DFT results

aluminum niobium nitride (AlNbN2) (space group R-3m), (11-20) facet, 7.2 Å slab | LDA | WF 3.9 eV
Al3P2As(100) (space group I-4m2), 5.9 Å slab | HSE06@PBE | calculated min. direct gap 1.205 eV
Al7Ga2P3As6 (space group Cm) | PBE+D3 | harmonic average of the effective mass of holes over crystal directions 0.247 mₑ
lanthanum ruthenium silicide (LaRu2Si2) (space group I4/mmm) | rev-vdW-DF2 | DOS near EF (about ±0.4 eV) 0.470 states/eV per atom
Pb3C2Ge (space group P3m1), B at the C position (B_C) (site 2 of 2), 25% B doping | r2SCAN | a 3.938 Å | cell length c 10.23 Å | average distance from the impurity site to the 4 nearest atoms 2.360 Å | volumetric strain based on volume per atom 0.123 %
L12 NbCo3(111) (space group Pm-3m), 6.2 Å slab | vdW-DF-cx | DOS near EF (about ±0.2 eV) 1.791 states/eV per atom
ordered Hf0.5Ti0.5VO4 (space group P1) | r2SCAN (remark: doubtful: it includes the strain energy of another functional's geometry) | formation energy per atom -3.0 eV/atom
rhenium ruthenium boride (ReRuB4) (space group P-6m2), Cu at the Ru position (Cu_Ru), site fraction 1/4 | r2SCAN | substitutional energy 2.3 eV
SnSSe (space group C2/m) | PBE+D3(BJ) (remark: doubtful) | harmonic average of the effective mass of holes over crystal directions 0.879 mₑ
cubic AlAs(110), 16.2 Å slab | LAK | electron affinity 4.1 eV; vs observed: AlAs (zincblende, F-43m): electron affinity = 3.5 eV (298 K)
ScVSiGe (space group Pmc21), (010) surface, 15.2 Å film | PBEsol | E_surf 2.1 J/m²
ordered In0.75Ga0.25Se0.75S0.25 (space group P3m1), Si at the Ga position (Si_Ga), site fraction 1/4 | LDA (remark: doubtful) | total spin moment per cell 0.255 μ_B | highest spin moment of any atom 0.022 μ_B
strontium zirconium ruthenium oxide (Sr2ZrRuO6) (space group I4/m) | MACE-MPA-0 (machine-learned potential) | highest phonon frequency at q = 0 for the cell used in the calculation 720.3 cm⁻¹
Hf2ZrCN2 (space group I4/mmm) | MACE-MPA-0 (machine-learned potential) | polycrystalline shear modulus in the Voigt-Reuss-Hill approximation 165.9 GPa | modulus of elasticity (Hill average) 414.3 GPa | stiffness matrix element C11 484.4 GPa | stiffness matrix element C12 173.2 GPa | stiffness matrix element C13 153.6 GPa | stiffness matrix element C33 547.5 GPa
zirconium tin sulfide (ZrSn2S6) (space group C2/m), atomically thin sheet, layer count 1 | r2SCAN+D3(BJ) | energy of cleavage 0.3 J/m²
tin platinum sulfide (SnPtS4) (space group P2/m), atomically thin sheet, 2-layer | HSE06@PBE | calculated energy gap 2.0 eV
intermetallic NiPt (space group R-3m) | PBE | a 2.716 Å | cell length c 12.74 Å | ρ 15.53 g/cc | average nearest-neighbor distance 2.639 Å | smallest interatomic separation 2.639 Å
ordered InTe0.5Se0.5 (space group R3m), atomically thin sheet, layer count 1 | PET-OMAD-S+D3(BJ) (machine-learned potential) | formation energy per atom -0.2 eV/atom
intermetallic RuCuAl(110) (space group F-43m), 9.9 Å slab | PBEsol | E_surf 0.1 J/m²
niobium molybdenum nitride (NbMoN2) (space group P-6m2), (11-20) facet, 4.3 Å slab | PBEsol | average nearest-neighbor distance 2.077 Å | z_max − z_min of the slab's atomic positions 2.756 Å | smallest interatomic separation 2.039 Å
niobium telluride (Nb5Te4) (space group I4/m), neutral Te vacancy defect (Vac_Te), 27-atom cell, Te-rich growth conditions | PET-OMat-S (machine-learned potential) | E_form 3.1 eV
Ge3C(10-10) (space group P63mc), 6.2 Å slab | PBEsol | DOS near EF (about ±0.2 eV) 0.471 states/eV per atom
WMoS2Se2 (space group Cm), sheet, 5 layers | r2SCAN | VBM depth below vacuum 5.2 eV
α-ThSi2-type SrSi2(110), 4.7 Å slab | PBEsol+D3(BJ) | WF 3.0 eV
MgSnO2 (space group Pm), neutral Mg vacancy (site 2 of 3), 24-atom cell | HSE06@PBE | calculated largest energy gap near the Fermi level 1.890 eV | calculated ε(lowest unoccupied) − ε(highest occupied) 1.890 eV
HfWO4 (space group P4/mmm), neutral Hf-on-W antisite, 24-atom cell | PBEsol | mean outward NN displacement Δr around the defect 0.034 Å | maximum change in position of a host atom 0.045 Å
intermetallic AlRu, (110) surface slab, thickness of about 8 Å, with substitution of the outermost Al by Zr | PBEsol | WF 4.4 eV
TiNbB2 (space group Amm2), Zr substituting for Nb, 1 in 7 | LDA (remark: doubtful: it includes the strain energy of another functional's geometry) | substitutional energy 0.6 eV
Al5P4As (space group R3m), Ge substituting for Al (site 2 of 5), 6.67% Ge | revTPSS (remark: doubtful) | total spin moment per cell 0.250 μ_B | highest spin moment of any atom 0.038 μ_B
yttrium scandium niobium oxide (YScNb2O8) (space group P2) | r2SCAN (remark: doubtful) | electron band mass 2.21 mₑ
intermetallic NbMo2 (space group P-3m1), Ta at the Nb position (Ta_Nb), site fraction 1/9 | PBEsol | DOS near EF (about ±0.4 eV) 0.895 states/eV per atom
sodium molybdenum sulfide (NaMo3S3) (space group P63/m), Cd at the Na position (Cd_Na), site fraction 1/4 | revTPSS (remark: doubtful: it includes the strain energy of another functional's geometry) | substitutional energy 2.2 eV